Simulation summary

MgYAu2Zn2 in P-3m1 was studied in PBEsol, where its bulk modulus K equals 94 GPa. ScSnIO6 in P312 ((0001)-plane biaxial strain: +1.2%) was studied in r2SCAN, where its a-axis length equals 5.424 Å, its c-axis lattice parameter equals 5.068 Å, its density equals 4.971 g/cm³, its avg. NN distance rNN equals 1.992 Å, its d_min(O–first shell) equals 1.898 Å and its longest O–X distance (X = first-shell neighbor) equals 2.125 Å. AgIn2PSe2 in I-4m2 was studied in LDA, where its Voigt–Reuss–Hill shear modulus equals 17.73 GPa, its Hill Young's modulus EH equals 48.75 GPa, its elastic stiffness coefficient c11 equals 95.15 GPa, its elastic stiffness coefficient c12 equals 40.78 GPa, its elastic stiffness coefficient c13 equals 57.54 GPa and its elastic stiffness coefficient c33 equals 83.32 GPa. Within vdW-DF3-opt2, TiMoSi3C5 in P3m1 is found to have a DOS within ~0.2 eV of EF of 0.330 states/eV per atom.